formula	functional	remark	result	lab value
Ta2O5(110) (B-type pentoxide type) covered by TiN(001)	r2SCAN+rVV10 with HSE06 band edges	-	barrier height ΦBn 0.99 eV	-
ZrSi2(010)/MgSiN2(010)	r2SCAN+rVV10 with HSE06 band edges	this method failed a lab check: a barrier's change between two metals on one substrate	barrier height ΦBn 2.44 eV; barrier height ΦBp 3.15 eV	-
Ni2Si(101)/RbPrSe2(0001)	r2SCAN+rVV10 with HSE06 band edges	this method failed a lab check: a barrier's change between two metals on one substrate; 4f levels left out	barrier height ΦBn 2.44 eV; barrier height ΦBp 0.08 eV	-
FeNi(001)/triclinic HfZrO4(001) [baddeleyite (001)]	r2SCAN+rVV10 with HSE06 band edges	this method failed a lab check: a barrier's change between two metals on one substrate	barrier height ΦBn 1.35 eV; barrier height ΦBp 4.02 eV	-
NbAu2(11-20)/ZrOS(110)	r2SCAN+rVV10 with HSE06 band edges	this method failed a lab check: a barrier's change between two metals on one substrate	barrier height ΦBn 0.92 eV; barrier height ΦBp 2.56 eV	-
monolayer ZrSe3 on VN(100)	r2SCAN+rVV10 with HSE06 band edges	the sheet didn't stay whole; this method failed a lab check: a barrier's change between two contacts, against spectra	barrier height ΦBn 0.469 eV; barrier height ΦBp 0.755 eV	-
ScP on 4H-SiC(0001)	r2SCAN with HSE06 band edges	this method failed its lab check	barrier height ΦBn 1.48 eV; barrier height ΦBp 1.66 eV	-
single-layer MoSi2N4/ZrSiS interface	r2SCAN+rVV10 with HSE06 band edges	this method failed a lab check: a barrier's change between two contacts, against spectra	barrier height ΦBn 1.266 eV; barrier height ΦBp 1.111 eV	-
Ni2Ga3/Ge(001) interface	r2SCAN with HSE06 band edges	this method failed its lab check	barrier height ΦBn 0.53 eV; barrier height ΦBp 0.12 eV	-
Sb(0001)/Y6WO12(10-11)	r2SCAN+rVV10 with HSE06 band edges	this method failed a lab check: a barrier's change between two metals on one substrate	barrier height ΦBn 0.49 eV; barrier height ΦBp 3.92 eV	-
GdB6/GaN(000-1) interface	r2SCAN with HSE06 band edges	this method failed its lab check; 4f levels left out	barrier height ΦBn 0.39 eV; barrier height ΦBp 2.76 eV	-
Ta0.5Y0.5O1.22N0.52/GaN stack	r2SCAN with hybrid band edges	a learned potential made the glass; this method failed a lab check: barrier for electrons	conduction band offset ΔEc (positive if lower in GaN) 0.922 eV	-
HfN(100)/ZrMo2O8(001)	r2SCAN+rVV10 with HSE06 band edges	this method failed a lab check: a barrier's change between two metals on one substrate	barrier height ΦBn 0.44 eV; barrier height ΦBp 3.89 eV	-
TiOs on AlN(0001)	r2SCAN with HSE06 band edges	this method failed its lab check	barrier height ΦBn 1.36 eV; barrier height ΦBp 4.25 eV	-
TiSi2(111) [Fddd]/CaPdF6(01-12)	r2SCAN+rVV10 with HSE06 band edges	this method failed a lab check: a barrier's change between two metals on one substrate	barrier height ΦBn 1.05 eV; barrier height ΦBp 3.39 eV	-
P-3m1 NiTe2(0001) on Ibam SiS2(110)	r2SCAN+rVV10 with HSE06 band edges	this method failed a lab check: a barrier's change between two metals on one substrate	barrier height ΦBn 1.53 eV; barrier height ΦBp 2.34 eV	-
V2C on InGaP2(001)	r2SCAN with HSE06 band edges	this method failed its lab check	barrier height ΦBn 0.70 eV; barrier height ΦBp 1.04 eV	-
ZrAg/ZnO(10-10) interface	r2SCAN with HSE06 band edges	this method failed its lab check	barrier height ΦBn -0.26 eV; barrier height ΦBp 2.75 eV	-
LaGe/InAs(001) interface	r2SCAN with HSE06 band edges	this method failed its lab check	barrier height ΦBn -0.74 eV; barrier height ΦBp 0.99 eV	-
BaPd(010)/RbLaSe2(10-14)	r2SCAN+rVV10 with HSE06 band edges	this method failed a lab check: a barrier's change between two metals on one substrate	barrier height ΦBn 0.34 eV; barrier height ΦBp 2.53 eV	-
SiO2(110) (rutile structure) covered by Pt(111)	r2SCAN+rVV10 with HSE06 band edges	-	barrier height ΦBn 4.48 eV	Pt on SiO2 (amorphous): Schottky barrier for electrons = 4.3 eV (film, 300 K, photoelectric threshold, metal into oxide, internal photoemission)
TeO2(101) (paratellurite type) covered by Sb(0001)	r2SCAN+rVV10 with HSE06 band edges	-	barrier height ΦBn 1.62 eV	-
ZrN on BAs(110)	r2SCAN with HSE06 band edges	this method failed a lab check: a barrier's change between two contacts on one III–V crystal; this method failed a lab check: a barrier's change between two nitrides or other such compounds on Si or Ge	barrier height ΦBn 1.37 eV; barrier height ΦBp 0.39 eV	-
Hf2Si/Si(110) interface, with Ti segregated at the interface	r2SCAN with HSE06 band edges	this method failed its lab check	barrier height ΦBn 0.29 eV; barrier height ΦBp 0.82 eV	-